gas-phase dissociative electron attachment e⁻ + ScCl3(NCMe) → ScCl2(NCMe) + Cl⁻, NCMe: acetonitrile; ωB97M-V//ωB97X-D3(BJ) (remark: not checked against measurements); thermochemical reaction threshold ΔE(0 K) 1.42 eV
BaZnSn intermetallic (P6_3/mmc, hexagonal), r2SCAN structure; LAK; (ρ₀λ)_a, constant mean free path 84.5 ×10⁻¹⁶ Ω m²; c-axis ρ₀λ figure of merit in the constant-mean-free-path approximation 203 ×10⁻¹⁶ Ω m²; ρ×λ figure of merit (constant mean free path, from the isotropic average of the conductivity tensor) 105 ×10⁻¹⁶ Ω m²